First-principles data

Within r2SCAN, PtZrSi3 (space group P2/m) is found to have a mean distance from the Pt site to its 5 nearest neighbours of 2.374 Å.

Within PBEsol+DMFT, Ni5Co (space group P2/m) is found to have a largest lasting moment of a d shell in the paramagnet of 1.172 μB, a largest instantaneous moment of a d shell of 1.720 μB and a mass enhancement of the quasiparticles of 2.404.

ScGe3O6H3 (space group R3m) (at a pressure of 3 GPa) was studied in BLYP, where its electron effective mass equals 0.79 m_e.

CaGeSeO6 (space group P312) was studied in TASK (remark: doubtful), where its hole mass (harmonic mean over directions) equals 5.727 m_e.

Bi2ScLiO6 (space group R3) was studied in PBEsol, where its elastic Debye temperature equals 314.1 K.

Within HSE03, Sc2MnAuC (space group P4/mmm) (remark: not the ground state; doubtful) is found to have a largest spin moment on one atom of 3.235 μB.

Within rev-vdW-DF2, ScHg2RbTe4 (space group I222) (+2.25% shear, axes [010] and [100]) is found to have a hole mass (harmonic mean over directions) of 1.093 m_e, an energy relative to the unstrained cell of 0.796 meV/atom and a shear stress of 0.297 GPa.

CdHgS2 (space group Pna21) (-1.5% biaxial strain in the (001) plane) was studied in r2SCAN+SOC, where its electron effective mass equals 0.09 m_e.

Within MACE-MPA-0 (machine-learned potential), Al5RuCoTa (space group Pmm2) (remark: doubtful: it relaxed to a cell whose proportions differ from the given one's by over 8%) is found to have a bulk modulus of 162 GPa.

Within r2SCAN+D3(BJ), Ti3Se4Te2 (space group P3m1) (at a pressure of 3 GPa) is found to have a density of states within about 0.2 eV of the Fermi level of 0.482 states/eV per atom.

Pt5Mn3 (space group P2/m) (biaxially strained by -0.5% in the (001) plane) was studied in PBEsol+DMFT, where its calculated band gap equals 0.00 eV.

SnIn7Ba2 (space group P-4m2) (at a pressure of 1 GPa) was studied in r2SCAN, where its volume equals 29.9 Å³/atom.